Simulation summary

Formula  System  Functional  Remark  Result
first transition state in the aqueous cleavage of the Si-O bond of Si(OSiH3)F2-OSiH3 (a cluster model of SiO2) by F⁻ with NH4⁺  3 further explicit waters, etchant at 1 mol/L, its parts already together, associative path; at this point: Si-F forms  ωB97M-V/SMD//B3LYP-D4  -  Si-O WBO (bond to leaving group) 0.75; IAO-derived charge of the silicon center 2.02 e; IAO charge on the leaving O -1.01 e; Wiberg bond order of the Si–F bond being formed 0.17
the second transition state in the aqueous cleavage of the Si-O bond of Si(CH3)3-OSiH3 (a cluster model of a low-k organosilicate) by NH3  3 further explicit waters, etchant at 1 mol/L, associative path; at this point: Si-O breaks  ωB97M-V/SMD//B3LYP-D4  -  Si-O WBO (bond to leaving group) 0.08; IAO-derived charge of the silicon center 1.50 e; IAO charge on the leaving O -1.05 e
first transition state in the aqueous cleavage of the Si-O bond of Si(OSiH3)3-OH (a cluster model of SiO2) by two HF  3 further explicit waters, etchant at 1 mol/L, its parts already together, associative path; at this point: Si-F forms  ωB97M-V/SMD//B3LYP-D4  -  Si-O WBO (bond to leaving group) 0.70; IAO-derived charge of the silicon center 1.90 e; IAO charge on the leaving O -0.85 e; Wiberg bond order of the Si–F bond being formed 0.23
aqueous-phase Si(C2H5)(OH)2-OSiH3  reactant, before attack at the bond written as a dash  ωB97M-V/SMD//B3LYP-D4  -  Si-O WBO (bond to leaving group) 0.72; IAO-derived charge of the silicon center 1.85 e; IAO charge on the leaving O -1.02 e; energy of the highest occupied molecular orbital -10.546 eV; ε_LUMO (orbital may be diffuse) 0.772 eV
third transition state in the aqueous cleavage of the Si-O bond of Si(OSiH3)(OH)2-OSiH3 (a cluster model of SiO2) by HF with HCl  3 further explicit waters, etchant at 1 mol/L, its parts already together, associative path; at this point: H transfer  ωB97M-V/SMD//B3LYP-D4  -  Si-O WBO (bond to leaving group) 0.41; IAO-derived charge of the silicon center 1.94 e; IAO charge on the leaving O -0.85 e
aqueous-phase Si(NHSiH3)(OSiH3)(OH)-OSiH3  reactant, before attack at the bond written as a dash  ωB97M-V/SMD//B3LYP-D4  -  Si-O WBO (bond to leaving group) 0.72; IAO-derived charge of the silicon center 1.91 e; IAO charge on the leaving O -1.02 e; energy of the highest occupied molecular orbital -9.947 eV; ε_LUMO (orbital may be diffuse) 0.745 eV
the intermediate in the aqueous cleavage of the Si-O bond of Si(OH)3-OSiH3 (a cluster model of SiO2) by HF2⁻  no further explicit waters, etchant at 1 mol/L, associative path; at this point: adduct  ωB97M-V/SMD//B3LYP-D4  -  Si-O WBO (bond to leaving group) 0.65; IAO-derived charge of the silicon center 1.91 e; IAO charge on the leaving O -1.03 e; Wiberg bond order (WBO) of the new silicon–fluorine bond 0.46
first intermediate in the aqueous cleavage of the Si-O bond of Si(OH)2-O in the ring Si(OH)2O(SiH2O)2 (a cluster model of strained SiO2) by water (helped by H3PO4)  3 further explicit waters, etchant at 1 mol/L, associative path; at this point: adduct  ωB97M-V/SMD//B3LYP-D4  -  Si-O WBO (bond to leaving group) 0.68; IAO-derived charge of the silicon center 1.88 e; IAO charge on the leaving O -1.02 e
third transition state in the aqueous cleavage of the Si-O bond of Si(OH)3-OH by NH2OH (by its O)  3 further explicit waters, etchant at 1 mol/L, associative path; at this point: Si-O breaks  ωB97M-V/SMD//B3LYP-D4  -  Si-O WBO (bond to leaving group) 0.24; IAO-derived charge of the silicon center 1.89 e; IAO charge on the leaving O -0.73 e
first transition state in the aqueous cleavage of the Si-O bond of Si(OH)2-O in the ring Si(OH)2O(SiH2O)2 (a cluster model of strained SiO2) by HF2⁻  3 further explicit waters, etchant at 1 mol/L, associative path; at this point: Si-F forms  ωB97M-V/SMD//B3LYP-D4  -  Si-O WBO (bond to leaving group) 0.63; IAO-derived charge of the silicon center 1.90 e; IAO charge on the leaving O -1.03 e; Wiberg bond order of the Si–F bond being formed 0.22
fourth intermediate in the aqueous cleavage of the Si-O bond of SiF3-OSi(OH)3 (a cluster model of SiO2) by HF with H3PO4  3 further explicit waters, etchant at 1 mol/L, its parts already together, associative path; at this point: adduct  ωB97M-V/SMD//B3LYP-D4  -  Si-O WBO (bond to leaving group) 0.33; IAO-derived charge of the silicon center 1.99 e; IAO charge on the leaving O -0.84 e
first transition state in the aqueous cleavage of the Si-O bond of SiF3-OSi(CH3)3 (a cluster model of a silylated oxide or low-k film) by H3PO4  3 further explicit waters, etchant at 1 mol/L, associative path; at this point: Si-O forms  ωB97M-V/SMD//B3LYP-D4  -  Si-O WBO (bond to leaving group) 0.77; IAO-derived charge of the silicon center 2.06 e; IAO charge on the leaving O -1.00 e; Wiberg bond order of the Si–O bond being formed 0.22
the first intermediate in the aqueous cleavage of the Si-O bond of SiF3-OPO(OH)2 (a cluster model of phosphosilicate glass) by HF  3 further explicit waters, etchant at 1 mol/L, associative path; at this point: adduct  ωB97M-V/SMD//B3LYP-D4  -  Si-O WBO (bond to leaving group) 0.61; IAO-derived charge of the silicon center 2.07 e; IAO charge on the leaving O -0.98 e
the second intermediate in the aqueous cleavage of the Si-O bond of Si(OSi(OH)3)2F-OSi(OH)3 (a cluster model of SiO2) by water (helped by H3PO4)  3 further explicit waters, etchant at 1 mol/L, associative path; at this point: adduct  ωB97M-V/SMD//B3LYP-D4  -  Si-O WBO (bond to leaving group) 0.46; IAO-derived charge of the silicon center 1.93 e; IAO charge on the leaving O -0.98 e
the second intermediate in the aqueous cleavage of the Si-O bond of Si(OH)F2-OSi(OH)3 (a cluster model of SiO2) by HF  3 further explicit waters, etchant at 1 mol/L, associative path; at this point: adduct  ωB97M-V/SMD//B3LYP-D4  -  Si-O WBO (bond to leaving group) 0.41; IAO-derived charge of the silicon center 2.04 e; IAO charge on the leaving O -0.87 e
second intermediate in the aqueous cleavage of the Si-O bond of Si(CH3)2(OH)-OSi(OH)3 (a cluster model of a low-k organosilicate) by water  3 further explicit waters, in pure water, associative path; at this point: adduct  ωB97M-V/SMD//B3LYP-D4  -  Si-O WBO (bond to leaving group) 0.50; IAO-derived charge of the silicon center 1.68 e; IAO charge on the leaving O -1.04 e
third intermediate in the aqueous cleavage of the Si-O bond of SiF3-OSiH3 (a cluster model of SiO2) by water (helped by H2PO4⁻)  3 further explicit waters, etchant at 1 mol/L, associative path; at this point: adduct  ωB97M-V/SMD//B3LYP-D4  -  Si-O WBO (bond to leaving group) 0.40; IAO-derived charge of the silicon center 2.02 e; IAO charge on the leaving O -0.87 e
first transition state in the aqueous cleavage of the Si-O bond of SiF3-OB(OH)3⁻ (a cluster model of borosilicate glass) by OH⁻  3 further explicit waters, etchant at 1 mol/L, associative path; at this point: Si-O forms and H transfer  ωB97M-V/SMD//B3LYP-D4  continuum solvation is poor at so high a charge  Si-O WBO (bond to leaving group) 0.89; IAO-derived charge of the silicon center 2.06 e; IAO charge on the leaving O -0.92 e; Wiberg bond order of the Si–O bond being formed 0.12
the first transition state in the aqueous cleavage of the Si-O bond of Si(OH)3-OSiH3 (a cluster model of SiO2) by water (helped by F⁻)  3 further explicit waters, etchant at 1 mol/L, associative path; at this point: Si-O forms and H transfer  ωB97M-V/SMD//B3LYP-D4  -  Si-O WBO (bond to leaving group) 0.63; IAO-derived charge of the silicon center 1.89 e; IAO charge on the leaving O -1.02 e; Wiberg bond order of the Si–O bond being formed 0.23
Int2 (SiF3-OSiH3 + HCl, Si–O cleavage, SiO2 cluster model, aq.)  3 further explicit waters, etchant at 1 mol/L, its parts already together, associative path; at this point: adduct  ωB97M-V/SMD//B3LYP-D4  -  Si-O WBO (bond to leaving group) 0.63; IAO-derived charge of the silicon center 2.02 e; IAO charge on the leaving O -0.98 e
the third transition state in the aqueous cleavage of the Si-O bond of Si(OSiH3)3-OSiH3 (a cluster model of SiO2) by acid hydrolysis with H3O⁺  3 further explicit waters, etchant at 1 mol/L, associative path; at this point: Si-O breaks  ωB97M-V/SMD//B3LYP-D4  -  Si-O WBO (bond to leaving group) 0.21; IAO-derived charge of the silicon center 1.92 e; IAO charge on the leaving O -0.86 e
first transition state in the aqueous cleavage of the Si-O bond of Si(OH)F2-OSiH3 (a cluster model of SiO2) by H2O2 (keeping its O-O bond)  3 further explicit waters, etchant at 1 mol/L, associative path; at this point: Si-O forms and H transfer  ωB97M-V/SMD//B3LYP-D4  -  Si-O WBO (bond to leaving group) 0.66; IAO-derived charge of the silicon center 1.97 e; IAO charge on the leaving O -1.01 e; Wiberg bond order of the Si–O bond being formed 0.41
third transition state in the aqueous cleavage of the Si-O bond of SiF3-OPO(OH)2 (a cluster model of phosphosilicate glass) by HF  3 further explicit waters, etchant at 1 mol/L, associative path; at this point: H transfer  ωB97M-V/SMD//B3LYP-D4  -  Si-O WBO (bond to leaving group) 0.33; IAO-derived charge of the silicon center 2.01 e; IAO charge on the leaving O -0.84 e
third transition state in the aqueous cleavage of the Si-O bond of SiF3-OAs(OH)2 (a cluster model of arsenic-doped oxide) by acid hydrolysis with H3O⁺  3 further explicit waters, etchant at 1 mol/L, associative path; at this point: H transfer  ωB97M-V/SMD//B3LYP-D4  -  Si-O WBO (bond to leaving group) 0.51; IAO-derived charge of the silicon center 2.02 e; IAO charge on the leaving O -0.86 e
the first transition state in the aqueous cleavage of the Si-O bond of Si(OSiH3)2(CH3)-OSiH3 (a cluster model of a low-k organosilicate) by HO2⁻ (keeping its O-O bond)  3 further explicit waters, etchant at 1 mol/L, associative path; at this point: Si-O forms  ωB97M-V/SMD//B3LYP-D4  -  Si-O WBO (bond to leaving group) 0.73; IAO-derived charge of the silicon center 1.79 e; IAO charge on the leaving O -1.00 e; Wiberg bond order of the Si–O bond being formed 0.12
second intermediate in the aqueous cleavage of the Si-O bond of Si(OH)3-OSn(OH)3 (a cluster model of a silicate of Sn) by acid hydrolysis with H3O⁺  3 further explicit waters, etchant at 1 mol/L, associative path; at this point: adduct  ωB97M-V/SMD//B3LYP-D4  -  Si-O WBO (bond to leaving group) 0.40; IAO-derived charge of the silicon center 1.89 e; IAO charge on the leaving O -0.83 e
TS2 of the aqueous Si(OSiH3)2F-OSiH3 + H2O reaction assisted by HF (Si–O cleavage, cluster model of SiO2)  3 further explicit waters, etchant at 1 mol/L, associative path; at this point: Si-O breaks and 3 H transfers  ωB97M-V/SMD//B3LYP-D4  -  Si-O WBO (bond to leaving group) 0.48; IAO-derived charge of the silicon center 1.92 e; IAO charge on the leaving O -0.95 e
the third intermediate in the aqueous cleavage of the Si-O bond of Si(OSiH3)3-OH (a cluster model of SiO2) by HF with H3PO4  3 further explicit waters, etchant at 1 mol/L, its parts already together, associative path; at this point: adduct  ωB97M-V/SMD//B3LYP-D4  -  Si-O WBO (bond to leaving group) 0.33; IAO-derived charge of the silicon center 1.92 e; IAO charge on the leaving O -0.68 e; Wiberg bond order (WBO) of the new silicon–fluorine bond 0.53
third intermediate in the aqueous cleavage of the Si-O bond of Si(OSiH3)2F-OSiH3 (a cluster model of SiO2) by F⁻ with NH4⁺  3 further explicit waters, etchant at 1 mol/L, its parts already together, associative path; at this point: adduct  ωB97M-V/SMD//B3LYP-D4  -  Si-O WBO (bond to leaving group) 0.54; IAO-derived charge of the silicon center 1.88 e; IAO charge on the leaving O -1.01 e
second transition state in the aqueous cleavage of the Si-O bond of Si(OH)3-OH by HF  2 further explicit waters, etchant at 1 mol/L, associative path; at this point: 2 H transfers  ωB97M-V/SMD//B3LYP-D4  -  Si-O WBO (bond to leaving group) 0.54; IAO-derived charge of the silicon center 1.92 e; IAO charge on the leaving O -0.89 e
intermediate in the aqueous cleavage of the Si-O bond of Si(OH)F2-OH by water  3 further explicit waters, in pure water, associative path; at this point: adduct  ωB97M-V/SMD//B3LYP-D4  -  Si-O WBO (bond to leaving group) 0.73; IAO-derived charge of the silicon center 1.98 e; IAO charge on the leaving O -0.92 e
third transition state in the aqueous cleavage of the Si-O bond of Si(CH=CH2)(OH)2-OSiH3 (a cluster model of a low-k film or a silane's monolayer) by HF with H3O⁺  3 further explicit waters, etchant at 1 mol/L, its parts already together, associative path; at this point: Si-O breaks  ωB97M-V/SMD//B3LYP-D4  -  Si-O WBO (bond to leaving group) 0.16; IAO-derived charge of the silicon center 1.85 e; IAO charge on the leaving O -0.87 e